Task: estimate the hybrid DFT (HSE06) result for rhombohedral PuCa<sub>2</sub>SrO<sub>6</sub> in R3.
Answer: calculated band gap 2.76 eV